First-principles data

## tribarium silicate (Ba3SiO5) (I4/mcm), Sb_Si, substituted fraction x = 1/4
DFT (PBEsol) results
net spin magnetic moment per cell: 1 Bohr magnetons
largest local magnetic moment (spin contribution): 0.223 Bohr magnetons

## GeSi5N8 (Pm), C substituting for N (site 5 of 8), 6.25% C
mBJ results
net spin magnetic moment per cell: 1 Bohr magnetons
largest local magnetic moment (spin contribution): 0.411 Bohr magnetons

## α-calcium difluoride
DFT (r2SCAN) results
cell length a: 5.451 Å
ρ: 3.202 g/cc
mean nearest-neighbour (NN) spacing: 2.360 Å
average distance from Ca to its 8 nearest neighbors: 2.360 Å
expt.: a = 5.463 Å (cubic, 300 K), density = 3.18 g/cm³ (CaF2 type)

## Hg4Zn4Se3STe4 (Pm)
Stillinger-Weber (force field) results
G_H: 18.58 GPa
VRH Young's modulus: 50.46 GPa
highest Γ-point phonon frequency of the simulation cell: 397.6 cm^-1
enthalpy of mixing ΔH_mix from the R3m end members HgZnSTe and HgZnSeTe: 0.799 meV atom⁻¹

## Y2Sc4InN7 (I4mm), Sn_Sc (site 2 of 4), 25% Sn-doped
DFT (r2SCAN) results
computed E_gap (HOMO-LUMO): 0.000 eV

## LaFeSi (100) surface (P4/nmm), 10.1 Å thick film
DFT (PBEsol) results
specific surface energy: 1.6 J m⁻²

## NbBi (110) surface (I41md), 8.2 Å thick film
WC results
remark: doubtful: it includes the strain energy of another functional's geometry
specific surface energy: 1.0 J m⁻²

## GeSnO4 (010) surface (Cmmm), 6.6 Å thick film
DFT (PBEsol) results
ionization potential (IP): 7.7 eV

## ScGaF6 (R-3)
DFT-LDA results
E_form: -3.5 eV/atom

## vanadium(IV) fluoride (VF4), ultrathin sheet
PW91 results
largest local magnetic moment (spin contribution): 0.963 Bohr magnetons

## γ-lithium metaaluminate (001) surface, 9.4 Å thick film
revTPSS results
ionization potential (IP): 6.3 eV

## alpha-lithium gallium oxide (11-20) surface, 8.7 Å thick film
r2SCAN+D4 results
ionization potential (IP): 6.2 eV

## B1 rubidium bromide (001) surface, 10.2 Å thick film
hybrid DFT (HSE06) results
computed E_g^dir: 5.331 eV
expt.: bulk RbBr (Fm-3m): band gap = 7.7 eV (single crystal)

## BaThTe4 (110) surface (C2/m), 11.4 Å thick film
MACE-MPA-0 (machine-learned potential) results
specific surface energy: 0.4 J m⁻²

## NaLiAu2Ge2 (Imm2), neutral V_Na, 24-atom simulation cell, with respect to the elemental phases
DFT (PBE) results
remark: doubtful: it includes the strain energy of another functional's geometry
formation energy: 1.4 eV

## In2Ga3P2As3 (010) surface (Imm2), 4.1 Å thick film
DFT-LDA results
computed VBM–CBM gap: 1.1 eV